First-principles data

r2SCAN predicts that CuAl7 (space group Fm-3m) has a ratio of absorption cross-section to particle volume for a small sphere suspended in water at wavelengths of 400 to 700 nm of 4.5 μm²/μm³ and a ratio of absorption cross-section to particle volume for a small sphere suspended in water at wavelengths of 700 to 1350 nm of 1.1 μm²/μm³.

r2SCAN gives Y3Pd3Al2 (space group P63/mcm) a ratio of absorption cross-section to particle volume for a small sphere suspended in water at wavelengths of 400 to 700 nm of 20 μm²/μm³ and a ratio of absorption cross-section to particle volume for a small sphere suspended in water at wavelengths of 700 to 1350 nm of 6.5 μm²/μm³.

r2SCAN predicts that hexagonal WCo₃ (space group P6̄m2) has a ratio of absorption cross-section to particle volume for a small sphere suspended in water at wavelengths of 400 to 700 nm of 9.7 μm²/μm³ and a ratio of absorption cross-section to particle volume for a small sphere suspended in water at wavelengths of 700 to 1350 nm of 2.5 μm²/μm³.

r2SCAN predicts that tetragonal Hf₃Ru₂Ag (space group P4/mmm) has a ratio of absorption cross-section to particle volume for a small sphere suspended in water at wavelengths of 400 to 700 nm of 15 μm²/μm³ and a ratio of absorption cross-section to particle volume for a small sphere suspended in water at wavelengths of 700 to 1350 nm of 5.2 μm²/μm³.